DFT results

| crystal | space group | system | functional | remark | net spin on all the Hf atoms [electrons] | net spin on all the In atoms [electrons] | net spin on all the O atoms [electrons] |
|---|---|---|---|---|---|---|---|
| hafnium oxide | Pca2_1, No. 29 | substitutional In impurity at the Hf site, charge -2, spin 1/2, about C1 symmetry | r2SCAN on HSE06 geometries | this charge is never the stable one; the electron may be partly the host's own | 0.17 | 0.40 | 0.43 |